Computed values

Within r²SCAN+U+rVV10 shifted to the HSE06 gap, KGe$_{2}$VCl$_{8}$ [P$\bar{1}$] is found to have a computed onset above band gap of 0.26 eV, an onset of direct absorption at 10 per μm of 4.18 eV, a direct absorption at 589 nm of 0.00 per μm and an efficiency of an ideal solar cell 0.5 μm thick by direct absorption of 9.5 %. Within r²SCAN+U+rVV10, CsSrCrCl6 [P312] is found to have a nearest neighbours (Cr–Cl) of 2.37 Å, a nearest neighbours (Sr–Cl) of 2.87 Å and a nearest neighbours (Cs–Cl) of 3.42 Å. Cu$_{3}$Sn [R$\bar{3}$m] was studied in r2SCAN, where its colour CIELAB (L*) equals 89, its colour CIELAB (a*) equals -1, its colour CIELAB (b*) equals 4 and its colour CIELAB (C*) equals 4. Ca$_{2}$TiRh$_{4}$As$_{3}$ [P$\bar{4}$m2] was studied in r2SCAN, where its mean Bader charge (Ca) equals 1.40 e, its mean Bader charge (Ti) equals 1.35 e, its mean Bader charge (Rh) equals -0.70 e and its mean Bader charge (As) equals -0.45 e. Within HSE06, TlIO$_{4}$ (thallium periodate) [I4$_{1}$/a] is found to have a computed band gap of 3.18 eV. SrRh$_{2}$Ga$_{2}$ [I4/mmm] was studied in r2SCAN, where its resistivity times mean free path along worst axis equals 39.8 ×10⁻¹⁶ Ω m². Within HSE06, C$_{38}$H$_{20}$N$_{4}$O$_{2}$ [P$\bar{1}$] is found to have a computed band gap of 1.29 eV. MgPd2PtB [P4/mmm] was studied in r2SCAN, where its reflectance (450 nm) equals 54 %, its reflectance (550 nm) equals 65 %, its reflectance (633 nm) equals 62 % and its reflectance (650 nm) equals 61 %. PdCuAs$_{6}$ [C2/m] was studied in r2SCAN, where its plasma frequency equals 2.91 eV, its rms Fermi velocity equals 3.75 ×10⁵ m/s, its resistivity times mean free path equals 24.1 ×10⁻¹⁶ Ω m², its lowest plasma frequency equals 2.74 eV, its highest plasma frequency equals 3.13 eV and its resistivity times mean free path along best axis equals 22.0 ×10⁻¹⁶ Ω m². TeO$_{2}$ (tellurium dioxide) [P$\bar{1}$] was studied in r2SCAN, where its electron mass within layers equals 0.78 m_e, its electron density of states mass equals 1.9 m_e, its effective density of conduction states at 300 K equals 6.4e+19 per cm³, its distance to the next conduction band equals 0.11 eV, its hole mass equals 3.3 m_e and its hole mass within layers equals 2.7 m_e. Zn$_{5}$GaAl$_{2}$ [Immm] was studied in r2SCAN, where its plasma frequency equals 9.18 eV, its rms Fermi velocity equals 12.7 ×10⁵ m/s, its resistivity times mean free path equals 7.78 ×10⁻¹⁶ Ω m², its lowest plasma frequency equals 8.11 eV, its highest plasma frequency equals 10.09 eV and its resistivity times mean free path along best axis equals 6.64 ×10⁻¹⁶ Ω m². Cs2YPaSe4 [P2/m] was studied in r²SCAN+rVV10, where its volume equals 32.5 Å³/atom. Within r2SCAN, ScPt$_{2}$Cu [I4/mmm] is found to have a nearest neighbours (Pt–Cu) of 2.75 Å and a nearest neighbours (Sc–Pt) of 2.75 Å. Within r²SCAN shifted to the HSE06 gap, RbTlSbF$_{5}$ [Cmcm] is found to have an onset of direct absorption at 1 per μm of 5.40 eV, a computed onset above band gap of 0.01 eV, an onset of direct absorption at 10 per μm of 5.76 eV, a direct absorption at 589 nm of 0.00 per μm and an efficiency of an ideal solar cell 0.5 μm thick by direct absorption of 0.0 %. Within r2SCAN, Mg$_{4}$RhIrSi$_{2}$ [P$\bar{6}$m2] is found to have a mean interband ε2 from 800 to 2500 nm of 12. Within r2SCAN, BaMg$_{2}$Sn$_{2}$ [P4/nmm] is found to have a formation energy of -0.57 eV/atom. SrAu3Al3 [Pmmn] was studied in r2SCAN, where its wavelength (dip in reflectance) equals 470 nm and its reflectance (dip in reflectance) equals 46 %. Within r2SCAN, Li$_{3}$MnU$_{3}$S$_{8}$ [R$\bar{3}$m] is found to have a computed band gap with spin-orbit coupling of 0.00 eV. Y$_{5}$Se$_{6}$ [C2/m] was studied in r²SCAN+rVV10, where its mean Bader charge (Y) equals 1.79 e and its mean Bader charge (Se) equals -1.49 e. Within HSE06, C$_{7}$H$_{9}$Br$_{4}$NTi [Aea2] is found to have a computed band gap of 3.29 eV. TiMoGa [I4/mmm] was studied in r2SCAN, where its nearest neighbours (Mo–Mo) equals 2.62 Å and its nearest neighbours (Ti–Ga) equals 2.63 Å. Within r2SCAN, MgPt$_{4}$ [I4/m] is found to have a field gradient Vzz (Mg) of 0.18 ×10²¹ V/m², a field gradient's asymmetry (Mg) of 0.00, a quadrupole coupling size (Mg) of 0.870 MHz and a highest NQR line (Mg) of 0.261 MHz. RaAuAmSe$_{3}$ [Cmcm] was studied in r²SCAN+rVV10, where its net magnetic moment equals 1.00 μB/atom. Mn$_{3}$InC [Pm$\bar{3}$m] was studied in r2SCAN, where its states at the Fermi level per eV per atom of its element (Mn 3d) equals 0.57, its states at the Fermi level per eV per atom of its element (In 5s) equals 0.030, its states at the Fermi level per eV per atom of its element (In 5p) equals 0.20 and its states at the Fermi level per eV per atom of its element (C 2p) equals 0.17.